First-principles data

When ordered Mg0.5Cd0.5Se(11-20) surface in P3m1 (6.5 Å slab) is calculated with LDA (remark: doubtful: it includes the strain energy of another functional's geometry), the specific surface energy is 0.48 J/m^2.

We ran r2SCAN on Ta substituting for Sn in ordered Sn0.5Si0.5O2 in P2_1 (site fraction 1/4) and found that its lattice parameter a is 5.442 Å, its unit-cell parameter b is 4.729 Å, its c is 7.465 Å, its avg. dopant–NN distance (5 neighbors) is 1.976 Å and its volumetric strain based on volume per atom is 9.768 %.

We ran SevenNet-l3i5 (machine-learned potential) on Ca2Zr2SO5 in Pmn2_1 and found that its K0 is 115 GPa.

When beta-Ga2O3(100) surface in C2/m (6.0 Å slab) is calculated with PBE+D3 (remark: doubtful: it includes the strain energy of another functional's geometry), the specific surface energy is 0.65 J/m^2.

We ran PBE on B substituting for C (next to 4 Nb and 2 Ta) in Ta2NbC3 in I4/mmm (1 in 15) and found that its electronic DOS in a window of about ±0.4 eV centered on the Fermi energy is 0.312 states/eV per atom.

We ran r2SCAN on Bi substituting for Ge in A15 Nb3Ge in Pm-3n (25% Bi) and found that its lattice parameter a is 5.202 Å, its avg. dopant–NN distance (12 neighbors) is 2.987 Å and its volumetric strain based on volume per atom is 3.393 %.

We ran PET-OMat-S (machine-learned potential) on the (001) surface of Fe2As in P4/nmm (11.6 Å film) and found that its specific surface energy is 0.74 J/m^2.

We ran PBE on a neutral C vacancy (next to 3 Nb and 3 Ti) in TiNb3Al2C2 in P3m1 (32-atom cell, from the pure elements) (remark: doubtful) and found that its E_form is 3.08 eV.